Computed values

## dissociation of adsorbed SiHCl2 into adsorbed SiCl2 and H on Ru(0001)
harmonic transition-state theory on r2SCAN+rVV10//rev-vdW-DF2 results
remark: the same calculation in rev-vdW-DF2 missed its lab check on barriers
log10 of the forward rate constant in s⁻¹ (200 °C): 13.0
log10 of the forward rate constant in s⁻¹ (300 °C): 13.0
log10 of the forward rate constant in s⁻¹ (400 °C): 13.0
log10 of the backward rate constant in s⁻¹ (300 °C, per site at unit coverages): 11.9